When monoclinic Cl1 Cu1 Se2 (space group P2_1/c) is calculated with HSE06+D3(BJ), the electron effective mass m* is 0.80 m₀.